transition-state theory on r²SCAN+rVV10 (no better than guessing on published processes) gives the initial uptake of bis(cyclopentadienyl)cobalt with no inhibitor on bare Ru(0001) versus methylated amorphous SiO2 (a model of SiOCH), with 2.8 Si-CH3 and 1.4 OH per nm² (precursor at 10 Pa) (remark: this method missed its lab check on sticking probabilities; first steps on ideal surfaces, not a film's selectivity; one patch of a glass that a learned potential made; the slab may have a lower form; this approach missed its lab check on selectivity; uptake on Ru(0001) may be too high) a log10 of the uptake rate on Ru(0001) over that on SiOCH (150 °C) of 11.0, a log10 of the uptake rate on Ru(0001) over that on SiOCH (250 °C) of 9.7 and a log10 of the uptake rate on Ru(0001) over that on SiOCH (350 °C) of 8.8.